compound  space group  system  method  result
CdSn2  R-3m  -  r2SCAN+rVV10  density ρ 4.99 g cm⁻³; energy above the convex hull of competing phases 243 meV per atom; cohesion energy 2.51 eV/atom; Fermi-level density of states 0.14 per eV per atom
In2Ge3Sb2  Pm  -  r2SCAN+rVV10  density ρ 5.56 g cm⁻³; energy above the convex hull of competing phases 52 meV per atom; cohesion energy 3.36 eV/atom; Fermi-level density of states 0.01 per eV per atom
Fr2TlSb  Fm-3m  -  r2SCAN meta-GGA  density ρ 6.74 g cm⁻³; energy above the convex hull of competing phases 262 meV per atom
CuFe(CO3)2  P21  -  r2SCAN+U+rVV10  density ρ 3.96 g cm⁻³; energy above the convex hull of competing phases 67 meV per atom
DyVO4  I41/amd  -  r2SCAN meta-GGA  density ρ 5.79 g cm⁻³; energy above the convex hull of competing phases -203 meV per atom
FeGeF7  Imma  -  r2SCAN+U+rVV10  density ρ 3.71 g cm⁻³; energy above the convex hull of competing phases 1 meV per atom
GeBO3  Cm  -  r2SCAN meta-GGA  density ρ 2.65 g cm⁻³; energy above the convex hull of competing phases 94 meV per atom; cohesion energy 5.71 eV/atom
ScInHfS5  I41/amd  -  r2SCAN+rVV10  density ρ 4.49 g cm⁻³; energy above the convex hull of competing phases 35 meV per atom; cohesion energy 5.19 eV/atom
La5P3Te  R3m  -  HSE06 hybrid DFT  density ρ 5.39 g cm⁻³; energy above the convex hull of competing phases 29 meV per atom
Co2GaTaS6  P3m1  -  r2SCAN+rVV10  density ρ 5.47 g cm⁻³; energy above the convex hull of competing phases 54 meV per atom; cohesion energy 4.75 eV/atom; Fermi-level density of states 0.21 per eV per atom
AuGeNbO5  P3  -  r2SCAN meta-GGA  density ρ 7.70 g cm⁻³; energy above the convex hull of competing phases 180 meV per atom; cohesion energy 5.27 eV/atom
GeIrO4  I41md  -  r2SCAN meta-GGA  density ρ 9.07 g cm⁻³; energy above the convex hull of competing phases 32 meV per atom; cohesion energy 5.08 eV/atom
GaHfN  Cccm  no spin  r2SCAN meta-GGA  density ρ 10.03 g cm⁻³; cohesion energy 5.89 eV/atom; Fermi-level density of states 0.275 per eV per atom
La3TiO6  P21/c  -  r2SCAN+U  density ρ 6.24 g cm⁻³; energy above the convex hull of competing phases 109 meV per atom
Nb3NiSi2  Cmcm  -  r2SCAN meta-GGA  density ρ 7.22 g cm⁻³; energy above the convex hull of competing phases 100 meV per atom; cohesion energy 6.16 eV/atom; Fermi-level density of states 0.59 per eV per atom
ScNbN2  P63/mmc  non-spin-polarized  r2SCAN meta-GGA  density ρ 6.38 g cm⁻³; cohesion energy 6.88 eV/atom